{"compound": "AgHgF5", "space_group": "Immm", "method": "SevenNet-0 (machine-learned potential)", "remark": "doubtful: it relaxed to a cell whose proportions differ from the given one's by over 8%", "ΔH_f [eV/atom]": -1.13}
{"compound": "Ni2CoCuIn2 intermetallic", "space_group": "P3m1", "system": "+3% biaxial (0001) strain at constant perpendicular cell length", "method": "PBEsol", "net spin moment [Bohr magnetons per atom]": 0.15}
{"compound": "C6N4", "space_group": "Pm-3m", "method": "HSE06+D3", "V/N [A^3/atom]": 6.4}
{"compound": "Ta2WSiC4", "space_group": "P3m1", "method": "MS-B86bl", "average DOS within approximately ±0.2 eV of the Fermi level [states/eV per atom]": 0.470}
{"compound": "tin platinum selenide (Sn3Pt2Se10)", "space_group": "P-3m1", "system": "+1% biaxial strain parallel to (0001)", "method": "r2SCAN+D3(BJ)", "cell parameter a [Å]": 3.823, "lattice constant c [Å]": 28.65, "density [g/cm3]": 7.033, "mean nearest-neighbor separation [Å]": 2.641, "shortest Sn–X distance (X in the first shell) [Å]": 2.710, "first-shell Sn bond distance (max.) [Å]": 2.717}
{"compound": "Ta2MnCuPt12 intermetallic", "space_group": "I4/mmm", "system": "+1% biaxial (001) strain at constant perpendicular cell length", "method": "PBEsol", "average DOS within approximately ±0.4 eV of the Fermi level [states/eV per atom]": 0.633, "spin polarisation near the Fermi level [%]": 10.55, "maximum local spin moment [μ_B]": 3.893, "energy relative to the unstrained structure [meV/atom]": 5.057, "direction-averaged in-plane stress σ_ip (positive for tension) [GPa]": 5.471}
{"compound": "Al8N4AsP3", "space_group": "Cm", "system": "+2.25% uniaxial strain along [010], other dimensions held", "method": "TPSSh", "calculated E_g [eV]": 0.71}
{"compound": "LiBC4N4", "space_group": "P-43m", "method": "PBEsol", "remark": "doubtful", "hole effective mass (harmonic mean over directions) [m0]": 3.196}
{"compound": "erbium thallium sulfide (ErTlS2)", "space_group": "R-3m", "method": "PBEsol", "average DOS within approximately ±0.2 eV of the Fermi level [states/eV per atom]": 1.544, "mean Fermi velocity ⟨v_F⟩ [10⁵ m/s]": 0.657, "spin polarisation near the Fermi level [%]": -93.81, "maximum local spin moment [μ_B]": 2.697}
{"compound": "strontium iridium phosphide (SrIr2P2)", "space_group": "I4/mmm", "system": "ε_[110] = -3%, uniaxial", "method": "HSE06", "calculated E_g [eV]": 0.00}
{"compound": "VIn3O6", "space_group": "R3", "system": "no spin", "method": "PBEsol", "V/N [A^3/atom]": 12.0}
{"compound": "RbV2S2O", "space_group": "P4/mmm", "system": "on the lattice of CsV2S2O", "method": "r2SCAN", "S-wave velocity of the polycrystalline material [km s⁻¹]": 2.912, "θ_D from elastic constants [K]": 354.5}
{"compound": "ScFeAl2 intermetallic", "space_group": "Cmcm", "system": "magnetic moments reversed on every other (001) plane", "method": "PBEsol", "average DOS within approximately ±0.4 eV of the Fermi level [states/eV per atom]": 0.919, "maximum local spin moment [μ_B]": 0.000, "relative energy vs. the run started from ferromagnetic order [meV per Fe atom]": 0.02}
{"compound": "Hf2MoCd intermetallic", "space_group": "P4/mmm", "method": "HSE06", "calculated E_g [eV]": 0.00}
{"compound": "ordered AlAs0.8Sb0.2", "space_group": "I-4", "system": "ε_[001] = +1.5%, uniaxial", "method": "HSE06", "calculated E_g [eV]": 1.93}
{"compound": "chromium platinum arsenide (CrPt3As2)", "space_group": "Ibam", "method": "PET-OMat-S (machine-learned potential)", "remark": "not the ground state", "V/N [A^3/atom]": 16.3}